Simulation summary

With GGA-PBE, we obtain for a sheet of WTe2 an ionization potential of 4.71 eV.

Calculations on trigonal CrMnSTe (No. 156) with LAK yield a density of states within about 0.2 eV of the Fermi level of 0.413 states/eV per atom, a mean Fermi velocity of 3.211 10⁵ m/s, a spin polarisation near the Fermi level of -90.01 % and a largest spin moment on one atom of 4.007 μB.